Simulation summary

Crystal, Space group, System, Method, Remark, Result
gas-phase dissociative electron attachment e⁻ + ZrCpMe2 → ZrMe2 + Cp⁻, -, -, B2GP-PLYP-D3(BJ)//ωB97X-D3(BJ), not checked against measurements; a ground state's spin is unsure, thermochemical threshold Eth(0 K) 2.90 eV
a-InGaZnO₄ model prepared by cooling at 270 K/ps, -, "In atom (with a share of the trapped electrons; neighbours O at 2.17, 2.24, 2.26, 2.26 and 2.49 Å; nearest metal In at 2.95 Å; 4.81 Å from the defect) at an O vacancy holding one H (charge -1; as H on metal; the missing O was bonded to 2 In and 1 Ga; nearest metals Ga at 1.6 Å, In at 2.1 Å, In at 2.7 Å, Ga at 3.5 Å and Ga at 3.6 Å)", HSE06 on r2SCAN geometries, "such values missed their lab check, which had only other elements; a learned potential made the glass; it may ionize in a larger cell; metals trap two of the electrons, and in HSE06 such forms are almost never as stable as charge +1", C_Q(¹¹⁵In) 106 MHz; electric-field-gradient (EFG) asymmetry η 0.42
"Si(100)-(2×1), with one F on each dimer atom", -, "etch step (*Si)2SiF2 + HCl(g) → (*Si)SiClF2 + *SiH (HCl breaking the Si-Si back bond; once the site has reacted with 1 F2), 1.18 nm² cell", RPBE//r2SCAN+rVV10, not checked against measurements, adsorption energy of the pre-reaction complex (negative if exothermic) 0.21 eV; reaction energy from separated reactants to product -0.19 eV
the reaction CH3N(CH2)CH2* + O* → CH3N(CH)CH2* + OH* on Mo(110), -, -, RPBE//rev-vdW-DF2, not checked against measurements, "surface reaction energy ΔE, each adsorbate in its own cell 0.76 eV"
cluster of 4 Ir atoms on Cu(100), -, "lowest form found, unreacted with the surface", r2SCAN+rVV10, "this method missed its lab check; a larger cell may hold a lower, longer shape", "−E_form per atom of the adsorbed cluster, relative to isolated adatoms (positive = stable) 1.04 eV; energy per atom relative to the bulk metal 1.51 eV; cluster binding energy per atom with respect to atoms in vacuum (> 0 if bound) 6.07 eV; E_2 + E_2 − EN (adsorbed clusters, N the total number of atoms) 1.96 eV"
C-type dysprosium oxide, -, interstitial Zn atom (Znᵢ), HSE06 hybrid DFT, a lower state may be missing; this method missed its lab check, "maximum stable charge state, q_max 2 e"
"B₂H₆ on mono-H-terminated Ge(100)-(2×1), both dimer atoms carrying one H each", -, "coverage 0.78 per nm², intact", r2SCAN+rVV10, not checked against measurements, adsorption energy E_ads (negative = exothermic) -0.20 eV
hydroxylated (101) face of α-cristobalite SiO₂ with 4.9 OH nm⁻² present as single silanols, -, "band of the bend of OH bonded to Si (mixed with the Si-O stretch of OH bonded to Si; motion of the slab's own bonds; the highest in wavenumber of 3 such; one mode per cell) at the reacting site after the step Hf-O-H* + ZrCl4 → Hf-O-ZrCl3* + HCl (earlier: HfCl4 binds at O-H and loses Cl as HCl, then H2O replaces the grafted group's Cl with OH, releasing HCl (three times)), 1.6 nm² cell", rev-vdW-DF2, not checked against measurements; the product may have lower forms, per-cell infrared absorption intensity for light polarized normal to the surface 0.0 km/mol
bilayer of MoSSe (Se-Mo-S from the bottom) on WSe2 sliding from AbA BaB to AbA CbC stacking, -, "sites lettered from the bottom, anions in capitals, strained to a common lattice", optB86b-vdW, not checked against measurements, lattice constant 3.260 Å; change in the electrostatic potential step (top vacuum minus bottom vacuum) 9.9 mV; switchable vertical polarization in 2D (half the absolute difference in areal dipole density between the two states) 0.044 pC/m
reaction TaClBr₄(g) + e⁻ → TaBr₄⁺(g) + Cl(g) + 2e⁻, -, -, r2SCAN-D4//ωB97X-D3(BJ), not checked against measurements, thermochemical threshold Eth(0 K) 10.44 eV
substitutional S at the Cu site 1.0 Å below the Al-terminated θ-CuAl₂(001) surface, -, S relaxes off the site, r2SCAN+rVV10 on rescaled rev-vdW-DF2 geometries, the same calculation in rev-vdW-DF2 missed its lab check on pure metals, formation energy of substitutional S on the Cu site relative to H₂S(g) − H₂(g) and Cu(s) -1.01 eV
amorphous phase of In-Ga-Zn-O with 1:3:6 cation stoichiometry, -, "In atom (neighbours O at 2.07, 2.10, 2.21, 2.21 and 2.21 Å; nearest metal Ga at 3.01 Å; 4.43 Å from the defect) at an O vacancy (charge +1; the missing O was bonded to 1 Ga and 3 Zn; nearest metals Zn at 1.7 Å, Zn at 1.7 Å, Zn at 2.5 Å, Ga at 2.8 Å and Zn at 3.1 Å)", HSE06 on r2SCAN geometries, not checked against measurements; a learned potential made the glass; this method's Ga and In couplings were 30 to 70% too small in two measured radicals; the isotropic part lacks core polarization; this form is never the stable one in HSE06, isotropic part of the ¹¹⁵In hyperfine tensor 27.7 MHz; principal ¹¹⁵In hyperfine coupling constant of least magnitude 27.1 MHz; ¹¹⁵In hyperfine coupling tensor principal component (intermediate in magnitude) 27.5 MHz; ¹¹⁵In hyperfine interaction along the principal axis of strongest coupling 28.5 MHz
reaction ScCl* + H* → Sc* + HCl* on Sc/Si-terminated ScSi(010) (axes c < a < b), -, -, harmonic transition-state theory on rev-vdW-DF2, "this method missed its lab check on barriers; the program warned about an electronic state; freeing the products takes more than this barrier; probably too high; only an estimate, as no saddle converged; a reactant or product has no intact minimum", "log10 of the forward rate coefficient in s⁻¹ per surface site at 200 °C, for unit coverages of the reactants -17.0; log10 of the forward rate coefficient in s⁻¹ per surface site at 300 °C, for unit coverages of the reactants -11.5; log10 of the forward rate coefficient in s⁻¹ per surface site at 400 °C, for unit coverages of the reactants -7.6"
"Si(NHSiH₃)₂F-NHSiH₃ + NH₃ reaction in water (Si–N bond breaking, silicon nitride cluster model)", -, "3 further explicit waters, etchant at 1 mol/L, associative path", LC-ωPBE-D3(BJ)/SMD//B3LYP-D4, this method missed its lab check, "ΔGRC relative to isolated reactants (T = 25 °C) 29.2 kJ/mol; free energy of TS1 (Si–O formation with H transfer) relative to the isolated reactants at 25 °C 63.9 kJ/mol; relative free energy ΔG of the adduct IM1 at 25 °C (separated reactants taken as zero) 24.1 kJ/mol; Gibbs free energy change from the isolated reactants to the second transition state (hydrogen transfer) at 25 °C 41.1 kJ/mol; Gibbs free energy change from the separated reactants to the second intermediate, an adduct, at 25 °C 18.8 kJ/mol; Gibbs energy of the third activated complex (Si-N bond forming) minus the summed Gibbs energies of the individual reactants at 25 °C 78.9 kJ/mol"
wurtzite gallium nitride, -, "Ge replacing Ga paired with a Ga vacancy (Ge_{Ga}–V_{Ga}), charge -1, spin 1/2, about Cs symmetry, nucleus: N with 4 Ga at 1.94 to 1.98 Å, 2.97 Å from the atom with the most spin, mean of 2 alike", r2SCAN on HSE06 geometries, -, ¹⁴N NQCC -0.06 MHz; spin-up minus spin-down electron count in the atom's Voronoi cell 0.038 electrons
the reaction HI* + Cl* → HCl* + I* on W(110), -, -, harmonic transition-state theory on r2SCAN+rVV10//rev-vdW-DF2, the same calculation in rev-vdW-DF2 missed its lab check on barriers, "log10 of the forward rate coefficient in s⁻¹ per surface site at 200 °C, for unit coverages of the reactants 10.5; log10 of the forward rate coefficient in s⁻¹ per surface site at 300 °C, for unit coverages of the reactants 10.9; log10 of the forward rate coefficient in s⁻¹ per surface site at 400 °C, for unit coverages of the reactants 11.1; log10 kb (s⁻¹ per site, unit coverages) at 300 °C 9.8"
β-Si₃N₄(0001) surface terminated with 6.0 NH₂ and 6.0 NH per nm², -, "band of the antisymmetric Mo-F stretch of F bonded to Mo (mixed with the motion of the slab's own bonds; the higher in wavenumber of 2 such; 2 modes per cell) at the reacting site after the step N-MoF5* + NH3 → N-MoF4(NH2)* + HF (earlier: MoF6 binds at N-H and loses F as HF; one surface proton had also moved), 1.5 nm² cell", DFT (PBEsol), "not checked against measurements; the product may have lower forms; less sure, as it couples to atoms that were held", per-cell infrared absorption intensity for light polarized normal to the surface 61 km/mol
the gas-phase silylation Ru(CH3)Cp(CO)2 + Si2H6 → Ru(SiH3)Cp(CO)2 + SiH3CH3, -, -, transition-state theory with Eckart tunneling on ωB97M-V//ωB97X-D3(BJ), "not checked against measurements; part of the path wasn't followed, so the barrier may be higher", decadic logarithm of the fraction of reactive collisions in the infinite-pressure limit at 100 °C -27.3; decadic logarithm of the fraction of reactive collisions in the infinite-pressure limit at 200 °C -22.8; decadic logarithm of the fraction of reactive collisions in the infinite-pressure limit at 300 °C -19.9; decadic logarithm of the fraction of reactive collisions in the infinite-pressure limit at 400 °C -17.8
the gas-phase reaction MoOCl4 + SiH3OH → Mo(OSiH3)(OH)Cl4, -, "second reactant: a molecular model of a lone silanol, in its smallest model; surface modeled: silica", ωB97X-D3(BJ), -, Hirshfeld partial charge on Mo in the reaction product 0.85 e
Au, Fm-3m, "intrinsic stacking fault on (111), under 2% compressive biaxial strain in the plane", LDA on r2SCAN geometries, not checked against measurements, planar fault energy 2.7 mJ/m²
non-crystalline Ga-Zn oxide of metal composition Ga:Zn = 1:5, -, "O atom (bonded to 4 Zn; 2.81 Å from the defect) at an O vacancy holding one H (charge +1; as H on metal; the missing O was bonded to 4 Zn; nearest metals Zn at 1.7 Å, Zn at 2.1 Å, Zn at 2.7 Å, Zn at 2.7 Å and Ga at 3.2 Å)", LAK on r2SCAN geometries, such values missed their lab check; a learned potential made the glass, oxygen-17 quadrupolar coupling C_Q 4.55 MHz
polar Pca2₁ HfO₂ containing Ba on 3.12% of cation sites together with compensating O-site vacancies on 1.56% of O sites, -, "(111) film at -2% biaxial strain, one quasi-random Hf31BaO63 cell, uniform polarization reversal with the polar and spacer layers swapping roles", DFT (PBEsol), the same calculation in r2SCAN+rVV10 missed its lab check; real films switch at far lower fields, "theoretical intrinsic coercivity from the steepest slope of the polarization-reversal path, forward 14.4 MV/cm; ideal coercive field from the steepest point of the switching energy profile, backward 9.2 MV/cm"
Cu₂O(100) with 5.6 bridging OH/nm² (model of native copper oxide), -, "reaction HfI4 → HfI3* + I* (with one of the surface's OH pulled off it and onto the Hf in the product's settled form), 1.43 nm² cell", r2SCAN+rVV10, the saddle covers only part of the step, transition-state Bader charge of the reacting Cu atom 0.55 e; transition-state Bader charge of the reacting O atom -1.28 e; transition-state Bader charge of the reacting Hf atom 2.18 e; transition-state Bader charge of the reacting I atom -0.58 e
Al₂O₃ (amorphous) on In₂O₃(001) (bixbyite), -, mean line of the regular O atoms inside the amorphous Al2O3 in a stack, r2SCAN ΔSCF on HSE06 geometries, one small model of the interface; includes this model's interface dipole, core-level O 1s binding-energy shift (relative to the mean line inside the bixbyite In2O3) 1.11 eV
gas-phase reaction Mo((CH3)3CN)2Cl2 → Mo(CH3C(CH3)N)((CH3)3CN)Cl2 + CH3, -, -, optB88-vdW//PBE0-D3(BJ), not checked against measurements, molar reaction enthalpy at 298 K 249.6 kJ/mol
"O-precovered Ru(0001) (0.25 ML, hcp sites, 2×2)", -, "C atom (in C7H9; bonded to 3 H and C) of the adsorbed product of the step Ru(EtCp)2 → Ru(EtCp)* + EtCp*, coverage 0.99 per nm²", r2SCAN ΔSCF on r2SCAN+rVV10 geometries, "its lab check passed, but had no case like this; the product may have lower forms; the hole is probably overscreened in this small cell", "C 1s BE (vs. EF, one-point calibration to experiment) 285.31 eV"
gaseous GaCl2(OH2)⁺, -, "singlet, cation of: aquadichlorogallium", ωB97X-D3(BJ), -, zero-point energy correction 0.762 eV; min. harmonic vib. freq. 122 cm^-1; highest harmonic frequency 3838 cm^-1
solid Ba(C5Me5)2(C4H13N3) (C4H13N3 has SMILES NCCNCCN), -, "molecular crystal, space group C2/c, 4 formula units per primitive cell, an ordered model of a disordered crystal", PBE0-D4//rev-vdW-DF2, the same calculation in rev-vdW-DF2 missed its lab check on differences between like compounds, "magnitude of the static lattice energy (vibrations neglected) 147.9 kJ/mol; ΔH_subl at 298 K (est., static energy less 2RT) 142.9 kJ/mol; D4 vdW part of the vibrationless sublimation energy 143.2 kJ/mol"
single gas-phase pair of neutral Pd and La atoms, -, "lowest electronic state found, classical scattering by the repulsive part of the potential, by centre-of-mass energy", scalar-relativistic MP2, not checked against measurements, σm at 100 eV 5.10 Å²; σm at 300 eV 3.45 Å²; σm at 1000 eV 2.02 Å²
bare monoclinic ZrO2(-111), -, "O atom (bonded to H and C, and to Zr of the surface; donating an H bond to O) of intact adsorbed iPrOH, coverage 0.75 per nm²", PBEsol ΔSCF on r2SCAN+rVV10 geometries, "its lab check passed, but had no case like this", "O 1s BE (vs. E_vac of the adsorbate-free surface, one-point calibration to experiment) 537.61 eV; oxygen 1s core-electron binding energy shift (ΔCEBE) from the same level in the substrate 2.27 eV"
clean α-Al₂O₃(0001) surface, -, "ordered monolayer of the carboxylic acid C12H24O2 (R-COOH → RCOO* + H*, R = undecyl, H* on a surface anion), 2.56 molecules per nm², 1 per cell", rev-vdW-DF2, -, "number of gauche torsions along the tails, Ng 0 per cell; mean count of surface attachment bonds 1 per molecule; O(molecule)–Al(surface) bond length 1.80 Å"
reaction in water of the H₂F₃⁻ anion with the silicon nitride model compound SiF₃-NHSiH₃ to break the Si–N bond, -, "3 further explicit waters, etchant at 1 mol/L, associative path", ωB97M-V/SMD//B3LYP-D4, this method missed its lab check; ωB97M-V's Si-N barriers are far below those from measured etch rates, "effective activation Gibbs energy at 25 °C (maximum rise above the lowest preceding minimum, reactants included) 38.1 kJ/mol; log₁₀(k_TST/s⁻¹) per bond (25 °C, [etchant] = 1 M) 6.1"